First-principles data

According to r2SCAN meta-GGA, CuInF₄ (space group #215) (at 4 GPa) (remark: doubtful) has an a of 4.552 Å, a crystallographic density D_x of 4.478 g/cm³ and an avg. NN distance at the In site (4 neighbors) of 1.999 Å.
At the LDA+SOC level, germanium disulphide (space group #122) shows a calculated minimum direct band gap of 2.552 eV.